DFT results

MoVS2Se2 (space group P-6m2) by SCAN (remark: doubtful: it includes the strain energy of another functional's geometry) => formation energy -0.85 eV per atom
Sr₂YScAg₄Zn₄ (space group C2/m, No. 12) by BLYP (remark: doubtful: it includes the strain energy of another functional's geometry) => formation energy -0.38 eV per atom
BiI (space group F-43m) by rev-vdW-DF2 => formation energy 0.38 eV per atom; vs observed: BiI (C2/m): formation enthalpy = -13.33 kcal/mol (298 K)
delta-SnAu by GGA-PBEsol => formation energy -0.21 eV per atom; vs observed: formation enthalpy = -30.5 kJ/mol, or -0.158 eV/atom (hexagonal, 298 K)
Ag₂ZnSiSe₂Te₂ (space group C2, No. 5) by MACE-MPA-0 (machine-learned potential) => formation energy -0.28 eV per atom
NaCdF₃ (space group R3c, No. 161) by LDA => formation energy -2.77 eV per atom
Ta₂P₂SO (space group P1̄, No. 2) by MACE-MPA-0 (machine-learned potential) => formation energy -1.04 eV per atom
H4Hg2As2BrCl (space group Pmm2) by HSE06+D3(BJ) (remark: doubtful: it includes the strain energy of another functional's geometry) => formation energy -0.18 eV per atom
TiTa₂SiC₄ (space group R3m, No. 160) by RPA@r²SCAN => formation energy -0.40 eV per atom
Li7Cu (space group C2/m) by LDA (remark: doubtful: it includes the strain energy of another functional's geometry) => formation energy 0.02 eV per atom
delta-Al₃Ni₂ (space group P3̄m1, No. 164) by mBEEF (remark: doubtful: it includes the strain energy of another functional's geometry) => formation energy -0.70 eV per atom; vs observed: formation enthalpy = -282.6 kJ/mol (δ)
Fe₅SnAl₄ (space group P4/mmm, No. 123) by GGA-PBEsol => formation energy -0.23 eV per atom
Li₄IrAuIn₂ (space group P6̄m2, No. 187) by HSE06 => formation energy -0.30 eV per atom
CdHfSi₂O₇ (space group C2, No. 5) by HSE06 (remark: doubtful: it includes the strain energy of another functional's geometry) => formation energy -2.88 eV per atom
In₂AlF₆ (space group C2/m, No. 12) by GGA-PBEsol => formation energy -2.65 eV per atom
Hf₂PtS₄Te₂ (space group P3m1, No. 156) by HSE06+D3(BJ) (remark: doubtful: it includes the strain energy of another functional's geometry) => formation energy -1.20 eV per atom